Calculated properties

Crystal, Symmetry, Functional, Magnetic moment [μ_B/atom]
BiNbS2, P63/mmc, PBEsol, 0.00
ordered LaIn0.25Al0.75, Amm2, r2SCAN, 0.00
Rb3Ga4AsBr12, I23, r²SCAN+rVV10, 0.00
NiAlSi2, P3m1, r²SCAN+rVV10, 0.00
Cs2AgYCl6, Fm-3m, PBEsol, 0.00
D022 NbPd3, I4/mmm, r²SCAN+rVV10, 0.00
ScAgGe, P63mc, BEEF-vdW, 0.00
ordered W0.2Mo0.8Te0.8Se1.2, Cm, PBEsol, 0.00
Li2LaAsI2, I4/mmm, r²SCAN+rVV10, 0.00
PdGa2Cl6, Fm-3m, r²SCAN+rVV10, 0.00
Li6SrIr3, P-62m, r2SCAN, 0.00
CsBrF, I4/mmm, r²SCAN+rVV10, 0.00
AuPF2, I-42d, r²SCAN+rVV10, 0.00
V3MoP4, P-6m2, r2SCAN, 0.00
YMgAg, P-62m, r2SCAN, 0.00
BaRh2Ge2, I4/mmm, r2SCAN, 0.00